Calculated properties

formula  case  theory  remark  result
clean Si(100)-p(2×2) asymmetric-dimer surface after addition of 13.5 F/nm²  one impact of a neutral 50 eV Ar atom, incidence angle 55° to the normal, impact parameters 1.98 Å (F, 1.0 Å above the top) and 0.81 Å (F, 0.9 Å above the top), 0 K, depth zero at the highest host atom, positive inward, negative outward  r2SCAN molecular dynamics  one trajectory, not a mean  total kinetic energy of the slab atoms after 162.8 fs 10.95 eV; total kinetic energy of the slab atoms after 538.4 fs 5.76 eV
(0001) face of β-Si₃N₄ with 6.0 × 10¹⁴ OH/cm² and 6.0 × 10¹⁴ NH/cm²  one impact of a neutral 25 eV Ar atom, normal incidence (θ = 0°), target point 0.1 Å from the highest Si atom, passing 0.96 Å from O 1.2 Å above the top and 1.84 Å from H 1.1 Å above the top, slab held at 0 K, depth below the uppermost host atom (negative values above it)  r2SCAN molecular dynamics  the total energy wasn't well conserved; one trajectory, not a mean  total kinetic energy of the slab atoms after 38.8 fs 7.43 eV; total kinetic energy of the slab atoms after 61.3 fs 7.57 eV; total kinetic energy of the slab atoms after 79.3 fs 8.80 eV; total kinetic energy of the slab atoms after 94.2 fs 8.17 eV; total kinetic energy of the slab atoms after 107.4 fs 9.32 eV; total kinetic energy of the slab atoms after 120.9 fs 8.12 eV
non-crystalline SiO₂ with F, in reconstructed form  one impact of a neutral 5 eV Cl atom, target at 0 K, bombarded at normal incidence, line of incidence 0.56 Å from F (1.4 Å below the surface) and 0.92 Å from Si (2.3 Å below), depth zero at the highest host atom, negative on the vacuum side  r2SCAN molecular dynamics  the total energy wasn't well conserved; one trajectory, not a mean; a learned potential made the glass  total kinetic energy of the slab atoms after 1.3 fs 0.00 eV; total kinetic energy of the slab atoms after 13.3 fs 0.01 eV; total kinetic energy of the slab atoms after 25.5 fs 0.04 eV; total kinetic energy of the slab atoms after 36.1 fs 1.12 eV; total kinetic energy of the slab atoms after 44.8 fs 2.85 eV; total kinetic energy of the slab atoms after 82.2 fs 1.66 eV
O/Mo(110) (2×1), θ = 0.5 ML, threefold-hollow adsorption  one impact of a neutral 50 eV Ar atom, incident at 55° from the normal, on a line that passes 1.28 Å from O 1.1 Å above the top and 1.56 Å from Mo at the top, slab at 0 K, depths below the host's highest atom, negative above it  r2SCAN molecular dynamics  one trajectory, not a mean  total kinetic energy of the slab atoms after 145.4 fs 9.58 eV; total kinetic energy of the slab atoms after 350.6 fs 6.76 eV
bare alpha-Al₂O₃(0001)  one impact of a neutral 25 eV Ar atom, incident along the normal, aimed at a point 0.1 Å from the highest Al atom, on a line that passes 0.10 Å from Al at the top and 1.61 Å from O 0.1 Å below the top, slab at 0 K, depths below the host's highest atom, negative above it  r2SCAN molecular dynamics  one trajectory, not a mean  total kinetic energy of the slab atoms after 1.2 fs 0.00 eV; total kinetic energy of the slab atoms after 7.1 fs 0.00 eV; total kinetic energy of the slab atoms after 13 fs 0.00 eV; total kinetic energy of the slab atoms after 18.9 fs 0.02 eV; total kinetic energy of the slab atoms after 26.3 fs 7.19 eV; total kinetic energy of the slab atoms after 65.4 fs 9.99 eV
bare W(110) surface  one impact of a neutral 50 eV Ar atom, incidence angle 55° from the surface normal, impact parameters 1.26 and 1.01 Å to two top-layer W atoms, slab at 0 K, depth measured from the topmost host atom, positive inward  r2SCAN molecular dynamics  one trajectory, not a mean  total kinetic energy of the slab atoms after 26.1 fs 0.01 eV; total kinetic energy of the slab atoms after 30.4 fs 0.06 eV; total kinetic energy of the slab atoms after 40.1 fs 3.85 eV; total kinetic energy of the slab atoms after 46.3 fs 5.94 eV; total kinetic energy of the slab atoms after 50.8 fs 9.05 eV; total kinetic energy of the slab atoms after 65.3 fs 7.28 eV
hydroxylated monoclinic HfO2(-111), with 2.3 terminal OH and 2.3 bridging OH per nm², after 3.1 exchanges per nm² of OH for Cl  one impact of a neutral 50 eV Ar atom, incident along the normal, aimed at a point 0.1 Å from the highest Hf atom, on a line that passes 1.87 Å from O at the top and 0.10 Å from Hf 1.0 Å below the top, slab at 0 K, depths below the host's highest atom, negative above it  r2SCAN molecular dynamics  the pseudopotentials make the closest collision's repulsion too high; the total energy wasn't well conserved; one trajectory, not a mean  total kinetic energy of the slab atoms after 24.6 fs 8.35 eV; total kinetic energy of the slab atoms after 33.2 fs 25.74 eV; total kinetic energy of the slab atoms after 39.6 fs 23.72 eV; total kinetic energy of the slab atoms after 45.9 fs 22.23 eV; total kinetic energy of the slab atoms after 52.3 fs 20.77 eV; total kinetic energy of the slab atoms after 92.9 fs 10.43 eV
Si₀.₅Ge₀.₅(100)-(2×1):Cl surface with one Cl bonded to each dimer atom  one impact of a neutral 50 eV Ar atom, normal incidence, impact parameters 1.58 Å to Cl (1.9 Å above the surface) and 1.82 Å to Si (2.5 Å below), slab at 0 K, depth measured from the topmost host atom, positive inward  r2SCAN molecular dynamics  one trajectory, not a mean  total kinetic energy of the slab atoms after 0.8 fs 0.00 eV; total kinetic energy of the slab atoms after 5 fs 0.00 eV; total kinetic energy of the slab atoms after 9.2 fs 0.00 eV; total kinetic energy of the slab atoms after 13.5 fs 0.08 eV; total kinetic energy of the slab atoms after 17.9 fs 0.87 eV; total kinetic energy of the slab atoms after 22.6 fs 3.33 eV